Computed values

Task: estimate the r²SCAN+rVV10 result for the band of the Si-O stretch of OH bonded to Si (mixed with the motion of the slab's own bonds; the higher in wavenumber of 2 such; one mode per cell) at the reacting site before the step O-MoCl4* + H2O → O-MoCl3(OH)* + HCl (earlier: MoCl5 binds at O-H and loses Cl as HCl) on low-cristobalite SiO2(101) (single-silanol coverage: 4.9 nm⁻²) (cell covering 1.6 square nanometres) (remark: not checked against measurements).
Answer: infrared intensity (per cell, field normal to the surface) 150 km/mol